DFT results

formula	space group	system	theory	remark	result
CoNiCu2(11-20)	R3m	6.2 Å thin film	r2SCAN	-	net magnetization 0.7 μB per atom
ScGa3Al3N7	R3m	C substituting for N (site 4 of 7), C doping level: 3.57%	LDA	-	calculated widest band gap in the vicinity of the Fermi level 0.840 eV; calculated energy gap between occupied and unoccupied states 0.000 eV
Hf4ZrSTe9	Cm	isolated sheet, 1-layer	rVV10	-	calculated energy gap 0.0 eV
Ir2CoGe4	C2/m	-	r²SCAN+rVV10	doubtful: it includes the strain energy of another functional's geometry	E_f -0.2 eV per atom
FrTl3I4	Cmmm	Pb substituting for Tl (site 1 of 2), substituted fraction x = 1/12	PET-MAD-S 1.6 (machine-learned potential)	-	ΔE_sub 1.1 eV
PtGaGe(1 1 0)	F-43m	10.5 Å thin film	PBEsol	doubtful	electronic density of states near the Fermi level (within about 0.2 eV) 0.397 states/eV per atom
Sc2RhZn	P4/mmm	-	PET-OMat-S (machine-learned potential)	-	modulus of rigidity (Hill average) 43.24 GPa; Hill-averaged Young's modulus 113.0 GPa; C11 147.5 GPa; C12 70.48 GPa; C13 81.36 GPa; C33 120.3 GPa
Fe9PtNi2	P4/mmm	Al substituting for Fe (next to 8 Fe), substituted fraction x = 1/18	PBEsol	-	a-axis lattice constant 3.540 Å; unit-cell edge length c 10.83 Å; average bond length at the dopant site (8 nearest neighbors) 2.515 Å; change in average atomic volume -2.200 %